Calculated properties

WNbSi4 (I41/amd), (001) surface, 16.0 Å film by DFT-PBEsol -> computed bandgap 0.00 eV
orthorhombic ordered Ge0.5Si0.5O2 (C222_1, No. 20) by DFT (LDA) -> computed bandgap 4.18 eV
hexagonal ordered W0.5Mo0.5Te2 (P-6m2, No. 187), Fe replacing Mo, 1/4 substitution by r2SCAN+rVV10 -> substitution energy 1.78 eV
IrPd (P4/mmm) by DFT-PBE -> ρλ product along [001] 4.749 10⁻¹⁶ Ω m²